## AsBa24Mn7O40 [Imm2]
r2SCAN+U results
remark: the magnetic order is undecided
magnetic moment per atom: 0.03 Bohr magnetons per atom